C₂N₂O [#64] by mTASK => m_e* 1.51 m0
Al₄SnSe₈ [#160] by DFT-r2SCAN (remark: doubtful: the gap is so narrow that the bands may be inverted) => m_e* 0.20 m0
BN [#160] by MVS => m_e* 0.47 m0
C9H5N [P-1], +3% biaxial strain in the (010) plane by HSE06+D3(BJ) (remark: doubtful: the cell may not be fully relaxed) => m_e* 1.94 m0
α-CF4 [C2/c], at 2 GPa by GLLB-SC => m_e* 0.75 m0
Cu2B2S3Se [Pc] by DFT-r2SCAN => m_e* 0.43 m0
HgAs₂ [#33], in the ZnAs₂ lattice by TASK => m_e* 0.14 m0
C₆H₆In₂F₂Se₄ [#2], at p = 1 GPa by DFT (LDA) => m_e* 0.61 m0
ZrGa₂F₈ [#12], in the TiGa₂F₈ lattice by DFT-HSE06 (remark: doubtful) => m_e* 7.71 m0
C7H6ClNO2 [P-1], at 1.5 GPa by rVV10 (remark: doubtful) => m_e* 4.30 m0
Pb₃SeO₆ [#148], in the Ba₃SeO₆ lattice by WC (remark: doubtful: the gap is so narrow that the bands may be inverted) => m_e* 0.38 m0
ZrS₂ [#186], (0001) biaxial strain, ε = -1% by r2SCAN+D3(BJ) (remark: doubtful: the result may have an error that comes from the set-up or the analysis) => m_e* 0.72 m0
SrO₂ [#15] by MS-B86bl (remark: doubtful: the differences between the cells may be largely numerical noise or rounding) => m_e* 1.03 m0
Pb₅H₁₀N₂Te₂ [#15], at p = 6 GPa by r2SCAN+rVV10 => m_e* 0.46 m0
SiC [#156] by revTPSS => m_e* 0.33 m0; vs lab value: SiC (α, wurtzite, P63mc): electron mass = 0.6 m_e
C₁₂H₈N₂O₄ [#2], at p = 4 GPa by HSEsol (remark: doubtful) => m_e* 0.83 m0
Ga₄Al₄P₅As₃ [#25] by DFT-PBEsol (remark: doubtful) => m_e* 0.25 m0
C₄HN₅ [#14], biaxially strained by +2.4% in the (010) plane, cell otherwise fixed by rVV10 => m_e* 2.90 m0
Al4B3As7 [R3m] by DFT-r2SCAN => m_e* 0.13 m0
CdSn2O3 [P4mm] by DFT (LDA) (remark: doubtful: the gap is so narrow that the bands may be inverted) => m_e* 0.68 m0
Ba₃As₂O₈ [#166] by DFT-r2SCAN => m_e* 0.43 m0
B₆As₅Sb [#6], biaxially strained by -3% in the (100) plane, cell otherwise fixed by GFN1-xTB (tight binding) => m_e* 0.32 m0
ilmenite-type MgGeO₃ [#148], uniaxially strained by -1.5% along [11̄00] by optPBE-vdW => m_e* 0.34 m0
C7H6ClN3O4S2 [P1], +1% biaxial strain in the (001) plane by r2SCAN+D3(BJ) (remark: doubtful: the k-points may have missed a band edge, or a crossing of bands) => m_e* 4.51 m0